rev-vdW-DF2 predicts that TaSe5 in Cmcm has a net moment of 0.00 μB per atom.

HSE predicts that AlCrSbO6 in P42nm has a net moment of 0.00 μB per atom.

r²SCAN predicts that Na4Mg(SCN)6 in P-31c has a net moment of 0.00 μB per atom.

HSEsol predicts that Cs3NaPb4 in Cmcm has a net moment of 0.00 μB per atom.

revTPSS predicts that Nb2TcOs in Fm-3m has a net moment of 0.00 μB per atom.

r²SCAN gives LaPt2Si2 in I4/mmm a net moment of 0.00 μB per atom.

r²SCAN gives LuTa7O19 in P-6c2 a net moment of 0.00 μB per atom.

r2SCAN+U gives Y2CuGe4O12 in P-1 (remark: the magnetic order is undecided) a net moment of 0.05 μB per atom.

r²SCAN gives MgTeO4 in P21/c a net moment of 0.00 μB per atom.

r²SCAN gives Ta2WRe in Fm-3m a net moment of 0.00 μB per atom.

r²SCAN gives Ra4Nb4O11 in P4/mmm a net moment of 0.00 μB per atom.

r²SCAN predicts that LiH3As2O7 in C2/m has a net moment of 0.00 μB per atom.

r²SCAN predicts that Zn2OSe in I-42d has a net moment of 0.00 μB per atom.

r2SCAN+rVV10 predicts that Mg3Se2S in P-3m1 has a net moment of 0.00 μB per atom.

r²SCAN gives MnNi3 in I4/mmm a net moment of 1.41 μB per atom. Experimentally, Ni0.75Mn0.25 (Pm-3m) has a saturation moment per atom of 1.02 μB (atomically ordered).

GGA-PBEsol gives TiV5 in P-1 a net moment of 0.00 μB per atom.

r2SCANh predicts that ScInS3 in I41/amd has a net moment of 0.00 μB per atom.

r²SCAN predicts that Y2Zr8O19 in P-4m2 has a net moment of 0.00 μB per atom.

r²SCAN predicts that Mg3Rh3Bi in R-3m has a net moment of 0.00 μB per atom.

r²SCAN predicts that Ga2Al4O8(O2) in Pnnm has a net moment of 0.00 μB per atom.

r2SCAN+rVV10 predicts that NiSe in R3m (remark: the magnetic order is undecided) has a net moment of 0.00 μB per atom.

r²SCAN predicts that TbTh2Si2 in P4/mbm (remark: 4f moments left out) has a net moment of 0.00 μB per atom.

r²SCAN predicts that CrTi2O5 in C2/c has a net moment of 0.25 μB per atom.

r2SCAN+U+rVV10 predicts that LiVSi2O6 in C2/c has a net moment of 0.00 μB per atom.

r²SCAN gives Y5Co5Ga in Cmcm a net moment of 0.00 μB per atom.

r²SCAN predicts that AgCuCdSiS4 in I-4 has a net moment of 0.00 μB per atom.

r²SCAN gives Sc2Mn3Ir in C2/m (remark: the magnetic order is undecided) a net moment of 0.39 μB per atom.

r2SCAN+rVV10 gives SiClF3 in Cmc21 a net moment of 0.00 μB per atom.

r²SCAN predicts that Ti4Zn3Al in Pmmm has a net moment of 0.00 μB per atom.

r²SCAN gives Th4PS3 in Pm-3m a net moment of 0.00 μB per atom.

r²SCAN gives Fe5Ga3Ge2 in P4/mmm a net moment of 0.00 μB per atom.

r²SCAN predicts that PtIrO4 in Cmmm (remark: the magnetic order is undecided) has a net moment of 0.00 μB per atom.